DFT results

Within DFT-LDA, Sc2Se2Te in Immm is found to have a formation energy per atom of -1.60 eV per atom.
IrSnTe4 in C2/m was studied in r2SCAN meta-GGA, where its theoretical bandgap equals 0.00 eV.
RuCuGa in P4/nmm was studied in DFT (PBEsol), where its formation energy per atom equals -0.12 eV per atom.
Pd2P4S11O in P2 was studied in r2SCAN meta-GGA (remark: doubtful: the cell and its end members may not have kept one structure), where its formation energy referenced to the Pmna phases of PdP2O6 and PdP2S6 equals 15.35 meV per atom.
ZrTe2 in R-3m (+1% biaxial strain in the (0001) plane, other dimensions held) was studied in BEEF-vdW (remark: without LO-TO splitting), where its highest-frequency Γ mode without LO–TO splitting equals 199 1/cm.
Sn2SiS2Se4 in P3m1 (in the Sn2GeS2Se4 lattice) was studied in r²SCAN+D3(BJ), where its average nearest-neighbor distance equals 2.591 Å and its average distance from the Si site to its 6 nearest neighbors equals 2.493 Å.
Within HSE06 hybrid DFT, Ir2Ni4In2BC in I4/mmm is found to have a lowest ω_opt(Γ) (< 0 if imaginary) of 51.16 1/cm.
Within r²SCAN+D3(BJ)-ATM, spinel copper(II) gallate (remark: doubtful: the cell's symmetry or starting geometry may have kept it from a lower structure) is found to have a mean atomic volume of 10.2 Å³ per atom.
Within PET-OMat-S (machine-learned potential), Zr3N2 in R-3m is found to have a formation energy per atom of -1.49 eV per atom.
ordered Cd0.5Zn0.5In2O4 in R3m (+1.6% (0001) biaxial strain, out-of-plane dimension fixed) was studied in HSE06 hybrid DFT, where its average nearest-neighbor distance equals 2.134 Å, its shortest In nearest-neighbour distance equals 2.113 Å and its maximum distance from In to its first-shell neighbors equals 2.245 Å.
Within r²SCAN+D3(BJ), BaSr3Te2Br4 in Pm is found to have a mean atomic volume of 38.2 Å³ per atom.
Within PBEsol+D3, PSeCl in P3m1 is found to have a formation energy per atom of -0.38 eV per atom.
Within EAM (force field), Mo4W5 in P-3m1 is found to have a lowest ω_opt(Γ) (< 0 if imaginary) of 114.8 1/cm.
BiSb3Se6 in Pm was studied in r²SCAN+D3(BJ)+SOC, where its mean atomic volume equals 27.6 Å³ per atom.
Within PET-OMat-S (machine-learned potential), ordered LiIn0.5Ga0.5Se2 in I-4 is found to have a B0 of 33 GPa.
ordered Ca0.2Sr0.8 in R-3m (in the BaSr4 lattice) was studied in DFT (PBEsol), where its ρλ product along [001] equals 35.97 10⁻¹⁶ Ω m².